Task: estimate the r²SCAN+rVV10 result for the etch step (*Ge)2(*GeCl)GeCl + Br(g) → (*Ge)2GeBrCl + *GeCl• (Br• breaking the Ge-Ge dimer bond) on dimer-reconstructed Ge(100)-(2×1) surface with each dimer atom capped by one Cl (simulation cell with a 1.28 nm² cross-section parallel to the surface).
Answer: d_Ge-Br (new bond, product) 2.35 Å